DFT results

## Cs2NpTa3O12 [R-3m]
r²SCAN results
electron DOS mass m_de: 38 mₑ
effective density of states in the conduction band at 300 K: 5.8e+21 cm⁻³
ΔE to next CB: 0.56 eV
hole effective mass m_p*: 2.8 mₑ
m_dh*: 11 mₑ
300 K effective density of valence-band states N_V: 9.4e+20 cm⁻³

## LaYRh2In4 [Amm2]
r²SCAN results
plasma frequency: 3.66 eV
v_F,rms: 5.13 ×10⁵ m/s
product of resistivity and mean free path: 19.6 ×10⁻¹⁶ Ω m²
plasma frequency along the direction where it is lowest: 3.48 eV
largest intraband plasma frequency: 3.88 eV
ρ_0λ along the best axis: 18.1 ×10⁻¹⁶ Ω m²